1. Ru(C6H4F3S)(C5H5)(s), molecular crystal, space group P-1, Z = 2 in the primitive cell: PBE0-D4//rev-vdW-DF2 (remark: the same calculation in rev-vdW-DF2 missed its lab check on differences between like compounds) magnitude of the static lattice energy (vibrations neglected) 86.8 kJ/mol, heat of sublimation at 298 K 81.0 kJ/mol, D4 London dispersion contribution to the sublimation energy (no vibrations) 93.0 kJ/mol
2. solid Mo(dmamp)2(NtBu)2, molecular crystal, space group P-1, 2 formula units per primitive cell, hypothetical packing copied from the W analogue: PBE0-D4//rev-vdW-DF2 (remark: the same calculation in rev-vdW-DF2 missed its lab check on differences between like compounds) magnitude of the static lattice energy (vibrations neglected) 104.7 kJ/mol, enthalpy of sublimation at 298 K, estimated as the static sublimation energy minus 2RT 99.7 kJ/mol, D4 London dispersion contribution to the sublimation energy (no vibrations) 127.9 kJ/mol
3. solid Co2(C8H12O)(CO)6 (C8H12O has SMILES C#CC1(O)CCCCC1), molecular crystal, space group P-1, Z = 4 in the primitive cell: rev-vdW-DF2 (remark: this method missed its lab check on differences between like compounds; this functional's sublimation energies depend on the pseudopotentials) magnitude of the static lattice energy (vibrations neglected) 114.3 kJ/mol, enthalpy of sublimation at 298 K, estimated as the static sublimation energy minus 2RT 109.4 kJ/mol, cohesive energy of the crystal relative to unrelaxed molecules 119.8 kJ/mol, conformational energy change from the in-crystal to the relaxed gas-phase geometry -5.5 kJ/mol
4. CdI2 sublimation, layered structure, space group P-3m1, 1 formula unit per primitive cell: r2SCAN-D4//rev-vdW-DF2 (remark: the same calculation in rev-vdW-DF2 missed its lab check on differences between like compounds) magnitude of the static lattice energy (vibrations neglected) 140.8 kJ/mol, heat of sublimation at 298 K 137.3 kJ/mol, D4 London dispersion contribution to the sublimation energy (no vibrations) 32.8 kJ/mol
5. the sublimation 2 Zn(C4H7O2)2(s) → Zn2C16H28O8(g) (C4H7O2 has SMILES CC(C)C(=O)[O-]), chain structure, space group P21, 4 formula units per primitive cell: r2SCAN+rVV10//rev-vdW-DF2 (remark: the same calculation in rev-vdW-DF2 missed its lab check on differences between like compounds; the volume may be wrong, to judge by measurements) magnitude of the static lattice energy (vibrations neglected) 254.9 kJ/mol, enthalpy of sublimation at 298 K, estimated as the static sublimation energy minus 2RT 249.9 kJ/mol
6. solid Zr(C17H29)(C7H7) (C17H29 has SMILES CC(C)c1c[c-](C(C)C)c(C(C)C)c1C(C)C, C7H7 has SMILES C1=CC=C[CH-]C=C1), molecular crystal, space group P21/c, Z = 4 in the primitive cell: rev-vdW-DF2 (remark: this method missed its lab check on differences between like compounds; this functional's sublimation energies depend on the pseudopotentials) magnitude of the static lattice energy (vibrations neglected) 137.4 kJ/mol, enthalpy of sublimation at 298 K, estimated as the static sublimation energy minus 2RT 132.4 kJ/mol, cohesive energy of the crystal relative to unrelaxed molecules 142.4 kJ/mol, conformational energy change from the in-crystal to the relaxed gas-phase geometry -5.0 kJ/mol
7. solid C8H22Cl2N2Si3 (SMILES C[Si](C)(C)N1CCN([Si](C)(C)C)[Si]1(Cl)Cl), molecular crystal, space group Pbcn, 4 formula units per primitive cell: rev-vdW-DF2 (remark: this method missed its lab check on differences between like compounds; this functional's sublimation energies depend on the pseudopotentials) magnitude of the static lattice energy (vibrations neglected) 109.6 kJ/mol, enthalpy of sublimation at 298 K, estimated as the static sublimation energy minus 2RT 104.7 kJ/mol, cohesive energy of the crystal relative to unrelaxed molecules 112.3 kJ/mol, conformational energy change from the in-crystal to the relaxed gas-phase geometry -2.6 kJ/mol
8. solid Ru(C6H4N)(C5H5) (C6H4N has SMILES [N-]=C=C1C=CC=C1), molecular crystal, space group P212121, 4 formula units per primitive cell, hypothetical packing copied from the Fe analogue: r2SCAN-D4//rev-vdW-DF2 (remark: the same calculation in rev-vdW-DF2 missed its lab check on differences between like compounds) magnitude of the static lattice energy (vibrations neglected) 98.0 kJ/mol, heat of sublimation at 298 K 92.1 kJ/mol, D4 London dispersion contribution to the sublimation energy (no vibrations) 52.1 kJ/mol